Computed values

scission of surface-bound CH3OH into surface-bound CH3 and OH on Rh(100) was studied in r2SCAN+rVV10//rev-vdW-DF2 (remark: not checked against measurements), where its ΔE of reaction with adsorbates at infinite separation equals -0.75 eV. Within rev-vdW-DF2, the loss of one H atom from adsorbed NH3 to the Ir(211) surface, leaving NH2* and H*, at a CH2CHCH2 precoverage of 1.8 per nm² (1.09 nm² cell) (remark: not checked against measurements) is found to have a ΔE of reaction with adsorbates at infinite separation of -0.69 eV.